With HSE06 on r²SCAN geometries, we obtain for a Ga atom (bonded to 4 O; to 5 O without the defect; 2.95 Å from the defect) at interstitial H (charge +1; as a hydroxyl; nearest metals Ga at 2.4 Å, Ga at 2.5 Å, Ga at 2.5 Å, Ga at 2.6 Å and Ga at 3.0 Å) in amorphous-phase Ga2O3 (remark: such values missed their lab check; a learned potential made the glass) a C_Q (e²qQ/h) of ⁷¹Ga of -19.2 MHz. With HSE06 on r²SCAN geometries, we obtain for an O atom (bonded to 1 In and 3 Zn; 3.19 Å from the defect) at interstitial H (charge +1; as a hydroxyl; nearest metals Zn at 2.3 Å, Zn at 2.4 Å, Zn at 2.6 Å, Zn at 2.7 Å and Zn at 2.8 Å) in amorphous In-Zn oxide (In:Zn = 1:5) (remark: such values missed their lab check; a learned potential made the glass; includes a lasting rearrangement of the glass) a NQCC C_Q for ¹⁷O of -0.76 MHz. Calculations on a C atom (bonded to 2 H, N and C; C-N 1.48 Å, C-C 1.52 Å) of intact adsorbed Hf(NEtMe)4 on (111)-oriented bixbyite In2O3 with a bare surface (surface concentration Γ = 0.56 nm⁻²) with HSE06 ΔSCF on r²SCAN+rVV10 geometries (remark: its lab check passed, but had no case like this) yield an E_B(C 1s) (adsorbate-free surface E_vac = 0, calibrated to one experimental line) of 291.19 eV. Calculations on antisite C on the Si sublattice next to Cl replacing C in 4H-SiC (space group P6_3mc, #186) (polytype: 4H, defect charge: 0, total spin: 1/2, C site: hexagonal, Si site: quasi-cubic, approx. defect point group: Cs) with r²SCAN on HSE06 geometries yield a total carbon spin population of 0.29 electrons, a total chlorine spin population of 0.02 electrons and a total silicon spin population of 0.69 electrons.